## Mo(CH$_{2}$CHCHCH$_{2}$)(CH$_{2}$CHCHCH) on Mo(110)
optB88-vdW//rev-vdW-DF2 results
remark: the same calculation in rev-vdW-DF2 missed its lab check
formation energy w.r.t. Mo(s) + CH$_{4}$(g) + H$_{2}$(g): 5.42 eV

## CH$_{2}$CHCCH$_{2}$O on Ru(10$\bar{1}$5)
RPBE//rev-vdW-DF2 results
remark: the same calculation in rev-vdW-DF2 missed its lab check
formation energy taking CH$_{4}$(g), H$_{2}$O(g) and H$_{2}$(g) as reference states: 4.78 eV

## Cl occupying the oxygen site in a-InGaZnO$_{4}$ cooled from the melt at 270 K/ps, for E$_{F}$ at the conduction band minimum and ½Cl$_{2}$ and ½O$_{2}$ reservoirs, at the oxygen site formerly bound to gallium at 1.90 and 2.04 Å and indium at 2.12 and 2.30 Å
HSE results
remark: a learned potential made the glass; not checked against measurements; one site in one model
formation energy in charge state -1: 3.80 eV

## atomic O adsorbed on Rh(111) precovered with 6.0 Cl per nm², 1.01 nm² cell
RPBE//rev-vdW-DF2 results
remark: the same calculation in rev-vdW-DF2 missed its lab check on clean surfaces
formation energy referenced to gas-phase H$_{2}$O and H$_{2}$: 1.17 eV
change in adsorbate binding energy from the clean surface (positive = weakened, negative = strengthened): 0.56 eV

## CHCHCCO on Ir(111)
rev-vdW-DF2 results
remark: this method missed its lab check
formation energy taking CH$_{4}$(g), H$_{2}$O(g) and H$_{2}$(g) as reference states: 4.37 eV